one bismuth atom on free-standing graphene with a six-atom hole (one ring) whose 6 rim atoms each carry one fluorine atom
functional: HSE06+rVV10 on r2SCAN+rVV10 geometries
remark: the same calculation in r2SCAN+rVV10 missed its lab check; a lower state that displaces an atom of the sheet isn't counted; a site away from the opening is lower
binding energy at the global-minimum site with respect to the free atom, positive if bound: 0.13 eV
energy of the lowest-energy site referenced to the adatom on the pristine sheet: 0.07 eV

a-InGaZnO (In:Ga:Zn = 1:1:2), metal with the most spin at an O vacancy (charge +1)
functional: r2SCAN
remark: not checked against measurements; a learned potential made the glass; the isotropic part lacks core polarization; such forms are almost never the stable ones; most sites may ionize in a larger cell
isotropic ⁶⁷Zn hyperfine coupling (mean over 4 sites where that is Zn): 268 MHz
isotropic ⁶⁷Zn hyperfine coupling (lowest of 4 sites where that is Zn): 197 MHz
isotropic ⁶⁷Zn hyperfine coupling (highest of 4 sites where that is Zn): 349 MHz
scatter (1σ) of the isotropic ⁶⁷Zn hyperfine coupling (over 4 sites where that is Zn): 65 MHz

β-Si$_3$N$_4$(0001) surface with 6.0 NH$_2$ and 6.0 NH groups per nm², C atom (in C8H8O2Ru; bonded to O and Ru; one of 2 alike) of the adsorbed product of the step Ru(chd)(CO)3 → Ru(chd)(CO)2* + CO (chd = 1,3-cyclohexadiene), θ = 0.67 nm⁻²
functional: r2SCAN ΔSCF on r2SCAN+rVV10 geometries
remark: not checked against measurements; the product may have lower forms
core-level C 1s binding-energy shift (relative to C bonded to O and Ru in gaseous Ru(chd)(CO)3): -2.51 eV
initial-state part of the C 1s shift (relative to C bonded to O and Ru in gaseous Ru(chd)(CO)3): -1.58 eV
final-state (screening) part of the C 1s shift (relative to C bonded to O and Ru in gaseous Ru(chd)(CO)3): -0.93 eV

O vacancy in the vicinity of the a-InGaZnO$_4$/a-SiO$_2$ interface, site in the amorphous SiO$_2$ film, 1.6 Å off interface 1, bonds to 2 silicon and 1 zinc
functional: TASK
remark: one site in one model; one charge is only metastable; a nearby site is lower; a lower state of another sort isn't counted; the same calculation in HSE06 missed its lab check
(+2/+1) charge transition level above the a-InGaZnO$_4$ VBM: 3.67 eV

4H-silicon carbide, chromium replacing silicon, 4H crystal, h site of the Si sublattice, uncharged defects, spin 2S = 2, n$_{def}$ = 1×10²⁰ cm⁻³, mean over all directions
functional: PBEsol (partly with r2SCAN force constants) + T-matrix and Boltzmann transport
remark: the same calculation in r2SCAN missed its lab check; leaves out scattering by the defect's spin or reorientation; from a small supercell, whose images affect the defect strongly
phonon thermal conductivity at 200 K: 422 W m-1 K-1
phonon thermal conductivity at 400 K: 166 W m-1 K-1
phonon thermal conductivity at 600 K: 109 W m-1 K-1

near-interface N vacancy in SiO$_2$/GaN(1-100), 0.5 Å into the GaN from interface 1, total charge +2, reaction: H in the N vacancy → the vacancy + H on a nearby anion
functional: r2SCAN
remark: one path at one site in one model; only H's modes are counted; not checked against measurements
ZPE correction to E$_a$,fwd with ordinary hydrogen (protium): -0.005 eV
ZPE correction to the forward barrier (D): -0.003 eV
zero-point energy correction to the reverse barrier for hydrogen: -0.169 eV
ΔE$_{ZPE}$,rev (D): -0.120 eV
ZPE correction to ΔE$_{rxn}$ with ordinary hydrogen (protium): 0.164 eV
ZPE correction to ΔE$_{rxn}$ with D in place of H: 0.116 eV

Si in Fd-3m, interstitial Mg at the 30° Shockley partial, Burgers vector 1/6⟨112⟩, line along ⟨110⟩, glide plane (111), core structure: glide set, with its core atoms paired along the line, one defect per 15.4 Å of line
functional: HSE06 on r2SCAN geometries
remark: not checked against measurements
most stable charge state at the dislocation core with the Fermi level at mid-gap: 1 e
lowest-formation-energy charge state in the bulk crystal, E$_F$ at midgap: 2 e
+2/+1 charge-state transition energy at the dislocation core, referenced to the bulk valence band edge: 0.50 eV
+1/0 charge-state transition energy at the dislocation core, referenced to the bulk valence band edge: 0.90 eV
ε(+2/+1) − E$_{VBM}$ in the bulk: 0.92 eV

the reaction CHC(CF3)O* + O* → CC(CF3)O* + OH* on Ru(0001)
functional: rev-vdW-DF2
remark: not checked against measurements
reaction energy relative to isolated adsorbed species, without coadsorbate interactions: 0.57 eV

reaction Rh(CH2CHCHCH2)(Cp)* → Rh(CH2CHCHCH2)* + (Cp)* on Rh(111)
functional: optB88-vdW//rev-vdW-DF2
remark: the same calculation in rev-vdW-DF2 missed its lab check; the saddle has no imaginary mode on a rigid slab; the top lies below the separated reactants or products
E$_{TS}$ − E$_{IS}$, with the adsorbed reactant as initial state: -0.02 eV
TS energy vs. gas-phase reactant: -2.82 eV

ZnInGaO$_4$ (indium gallium zinc oxide) in #160, erbium replacing zinc, ordered structure, +1 charge state
functional: HSE06
remark: its small supercell probably lowers the symmetry
Er self-force constant along the softest principal axis: 20.9 eV/Å²
on-site IFC of Er (intermediate axis): 21.0 eV/Å²
largest eigenvalue of the on-site force-constant matrix of Er: 22.1 eV/Å²

aqueous-phase silicon–nitrogen bond hydrolysis assisted by H$_3$PO$_4$ in silicon nitride modeled as the Si(NH$_2$)$_3$-NHSiF$_3$ cluster, 3 extra explicit H2O, [etchant] = 1 M, associative pathway
functional: LC-ωPBE-D3(BJ)/SMD//B3LYP-D4
remark: this method missed its lab check; probably overstates the barrier, as another protonated group would leave first; ωB97M-V's Si-N barriers are far below those from measured etch rates
activation free energy at 25 °C (largest rise from the reactants or any earlier minimum, on or off the pathway): 127.1 kJ mol⁻¹
log10 of the per-bond transition state theory rate in s⁻¹ at 25 °C in 1 M etchant: -9.5

clean TiN(100), butanoic acid adsorbed, slab cell with a surface area of 1.16 nm²
functional: transition-state theory on optB88-vdW//r2SCAN+rVV10
remark: not checked against measurements
Arrhenius parameter E$_a$ of molecular desorption at 250 °C: 1.23 eV
base-10 logarithm of the rate constant for desorption of the intact molecule in s⁻¹ at 150 °C: 3.3
base-10 logarithm of the rate constant for desorption of the intact molecule in s⁻¹ at 250 °C: 6.2
base-10 logarithm of the rate constant for desorption of the intact molecule in s⁻¹ at 350 °C: 8.1
base-10 logarithm of the rate constant for desorption of the intact molecule in s⁻¹ at 450 °C: 9.4

formation of Zr(SiCl$_2$F)F$_3$ from ZrF$_4$ and SiCl$_2$ via gas-phase insertion
functional: r2SCAN-D4 on a saddle from the learned potential OrbMol-v2
remark: not checked against measurements; DFT didn't confirm this saddle
electronic energy of the transition state for step 2 of 2 on the singlet pathway relative to the separated reactants: -57.1 kJ mol⁻¹

HfO$_2$:Y (Pca2₁, 6.25% cation-site substitution, 1.56% of O sites vacant for charge balance), (111) film, in-plane biaxial strain 0%, a single quasi-random Hf$_{30}$Y$_2$O$_{63}$ configuration
functional: LDA
remark: not checked against measurements
lattice parameter a: 5.189 Å
unit-cell parameter b: 4.994 Å
unit-cell parameter c: 5.033 Å

pristine (101) facet of anatase TiO$_2$, surface Ti atom (bonded to 5 O, and to Cl of the adsorbate; 0.7 Å below the adsorbate-free surface's top heavy atom; one of 3 alike) beside the adsorbed product of the step MoO2Cl* → MoO2* + Cl* (earlier: MoO2Cl2 dissociates at its bond to Cl), θ = 0.86 nm⁻²
functional: r2SCAN ΔSCF on r2SCAN+rVV10 geometries
remark: its lab check passed, but had no case like this; its calibration, in a metal, may not carry over; the product may have lower forms; less sure for a transition metal in a compound
Ti 2p3/2 XPS binding energy referred to the vacuum level of the surface before adsorption and calibrated to a single measured peak: 463.49 eV

(11-20) twin boundary in MoP with the WC structure
functional: RPBE
remark: not checked against measurements
separation energy: 3.61 J m-2

MgO (magnesium oxide), sulfur replacing oxygen, using elemental reference phases for the atomic chemical potentials
functional: r2SCAN with HSE06 band edges
remark: not checked against measurements
midgap formation energy: 5.49 eV
stable charge state q at midgap E$_F$: 0.00 e

In$_3$AlAs$_4$ in #215, germanium replacing arsenic, alloy with an ordered atomic arrangement
functional: HSE06
remark: not checked against measurements
highest stable charge q: 0.00 e
lowest stable charge state: -1 e

hydrolysis of Si(NH$_2$)$_3$–N(CH$_3$)SiH$_3$ (a cluster mimicking SiCN) at the Si–N bond promoted by H$_3$PO$_4$(aq), 3 extra explicit H2O, [etchant] = 1 M, associative pathway
functional: PBE0-D3(BJ)/SMD//B3LYP-D4
remark: this method missed its lab check; probably overstates the barrier, as another protonated group would leave first; rough, as its top isn't a saddle; B3LYP-D4 and ωB97M-V disagree, so the saddle may be misplaced; ωB97M-V's Si-N barriers are far below those from measured etch rates
effective activation Gibbs energy at 25 °C (maximum rise above the lowest preceding minimum, reactants included): 72.1 kJ mol⁻¹
log10 of the per-bond transition state theory rate in s⁻¹ at 25 °C in 1 M etchant: 0.2

Ruddlesden-Popper Ca2TiO4, (001) film at -2% biaxial strain, space group Pbca, the ideal Ruddlesden-Popper cell's axes a ≤ b, single domain at 0 K and fixed strain
functional: PBEsol
remark: the same calculation in r2SCAN+rVV10 missed its lab check
lowest principal static dielectric constant: 20.0
middle principal value of the diagonalised static permittivity tensor: 58.3
largest principal static dielectric constant: 78.1

alpha-quartz SiO2 in P3221, B on Si's site next to Hf on Si's site, charge -1
functional: r2SCAN
Q_O (Bader, single atom at r = 0.7 Å from the defect centre): -1.38 e
Q_O (Bader, single atom at r = 2.0 Å from the defect centre): -1.60 e
Q_O (Bader, single atom at r = 2.5 Å from the defect centre): -1.60 e
Q_O (Bader, single atom at r = 2.6 Å from the defect centre): -1.45 e
Q_O (Bader, single atom at r = 2.7 Å from the defect centre): -1.60 e
Q_O (Bader, single atom at r = 2.9 Å from the defect centre): -1.45 e

SiO2 on Si(110), Si dangling bond (backed by three Si, a centre of the Pb family) near the interface, 0.8 Å into the Si from interface 2
functional: TASK
remark: one site in one model; one charge is only metastable; the same calculation in HSE06 failed its lab check
thermodynamic transition level ε(+1/0) relative to the Si valence band maximum: -0.07 eV
thermodynamic transition level ε(0/-1) relative to the Si valence band maximum: 1.03 eV

gas-phase dissociative ionization e⁻ + WCl5(OiPr) → WCl5 + OiPr⁺ (rearranged) + 2 e⁻
functional: B2GP-PLYP-D3(BJ)//ωB97X-D3(BJ)
remark: not checked against measurements
reaction threshold energy from thermochemistry at 0 K: 8.88 eV

gaseous ZrI2, name: zirconium diiodide
functional: ωB97M-V//ωB97X-D3(BJ)
ionization energy without geometry relaxation: 7.30 eV

SiH$_3$ adlayer on Si-terminated TaSi$_2$(10-12), lateral cell area: 1.53 nm²
functional: optB88-vdW//rev-vdW-DF2
remark: not checked against measurements; at best metastable in rev-vdW-DF2
integral formation energy per adsorbate at 6.5 nm⁻², SiH$_4$(g)/H$_2$(g) references: -0.58 eV

RuAl (ruthenium aluminide) in #221, tensile loading in the [111] direction, uniaxial stress state
functional: r2SCAN
remark: run without spin, though a magnetic state lies lower at the highest stress; past the first instability in r2SCAN
dilatation at 30% applied strain in tension: 12.0 %

pristine W(110), tetrakis(dimethylamido)molybdenum adsorbed on a full inhibitor layer of acetic acid (bound by AcOH → C2H3O2* + ½ H2; 7.4 per nm²), 1.48 nm² supercell, gas pressure 10 Pa
functional: transition-state theory on r2SCAN+rVV10
remark: not checked against measurements; with estimated vibrations
log10 of the equilibrium fractional coverage by the intact molecule at 250 °C, ignoring reactions: -10.3

AlN (aluminum nitride), carbon replacing nitrogen paired with a nitrogen monovacancy, lowest-energy configuration for each charge state
functional: HSE06
remark: not checked against measurements
algebraically smallest eigenvalue of P$_{ij}$, the elastic dipole tensor, in the +2 charge state with E$_F$ at the valence-band edge (positive if the crystal expands): 10.8 eV
P$_2$ (principal elastic dipole components ordered P$_1$ ≤ P$_2$ ≤ P$_3$, positive = expansive), q = +2, E$_F$ = E$_{VBM}$: 11.3 eV
maximum eigenvalue of the elastic dipole tensor P$_{ij}$ for q = +2 and E$_F$ = E$_{VBM}$ (positive = expansive): 22.7 eV

electron-attachment-induced cleavage of vapor-phase (CF$_3$)$_2$CHOH into neutral CF$_3$CH(CF$_2$)OH and the atomic fluorine anion, parent molecule: hexafluoroisopropanol
functional: ωB97M-V//ωB97X-D3(BJ)
remark: not checked against measurements
reaction threshold energy from thermochemistry at 0 K: 2.03 eV

a-InGaZnO (In:Ga:Zn = 2:1:2), O atom (bonded to 1 In and 2 Zn; to 1 In, 1 Ga and 2 Zn without the defect; 2.02 Å from the defect) at an O vacancy (charge +2; the missing O was bonded to 3 In and 1 Zn; nearest metals In at 2.1 Å, Zn at 2.1 Å, In at 2.3 Å, In at 2.7 Å and In at 3.3 Å)
functional: HSE06 on r2SCAN geometries
remark: such values missed their lab check; a learned potential made the glass
¹⁷O quadrupole coupling constant (C_Q): 5.95 MHz

amorphous In-Zn mixed oxide with a molar In-to-Zn ratio of 1:3, Zn atom (bonded to 4 O; 2.68 Å from the defect) (the higher in coupling of 2 such) at interstitial H (charge +1; as a hydroxyl; nearest metals Zn at 2.5 Å, Zn at 2.5 Å, Zn at 2.5 Å, Zn at 2.6 Å and Zn at 2.7 Å)
functional: HSE06 on r2SCAN geometries
remark: such values missed their lab check; a learned potential made the glass
C_Q(⁶⁷Zn): 20.3 MHz

Σ99 (557)[1-10] symmetric tilt grain boundary in fcc Au
functional: r2SCAN
remark: this method missed its lab check; a lower structure may exist; may depend on the cell's size
grain boundary formation energy: 0.279 J m-2
interface excess volume per area: 0.28 Å